Calculated properties

Within r2SCAN, the Cu$_2$Pt$_3$W (110) surface (P4/mmm) (3.9 Å film) is found to have an average nearest-neighbour interatomic distance of 2.580 angstrom, a slab thickness d between the centres of the outermost atoms of 1.997 angstrom and a shortest interatomic distance d$_{min}$ of 2.552 angstrom.

Within r2SCAN, the MoTa$_2$ (100) surface (C2/m) (8.0 Å film) is found to have an average nearest-neighbour interatomic distance of 2.648 angstrom, a slab thickness d between the centres of the outermost atoms of 6.453 angstrom and a shortest interatomic distance d$_{min}$ of 2.506 angstrom.